Simulation summary

1. CoNi₂Se₄ (#12), (010) facet, 7.2 Å film: MACE-MPA-0 (machine-learned potential) surface energy 0.51 J/m2
2. MnPt2Cu6 (C2/m), (100) surface, 10.5 Å film: SevenNet-0 (machine-learned potential) (remark: not the ground state) surface energy 1.34 J/m2
3. SrNbNO₂ (#108), (100) facet, 5.5 Å film: SevenNet-0 (machine-learned potential) surface energy 0.78 J/m2
4. MnRhSb (F-43m), (110) surface, 10.6 Å film: HSE06 (remark: doubtful: it includes the strain energy of another functional's geometry) surface energy 1.14 J/m2